First-principles data

Crystal, Case, Theory, Remark, "E_b (positive if bound) vs. interstitial F 5.1 Å into amorphous InGaZnO4, E_F at the valence band maximum of amorphous InGaZnO4 [eV]"
an O vacancy with added F near the interface of amorphous SiO2 on amorphous InGaZnO4, 1.3 Å into the amorphous InGaZnO4 from interface 1, r2SCAN, one site in one model; a lower structure may be missing; not checked against measurements, 1.64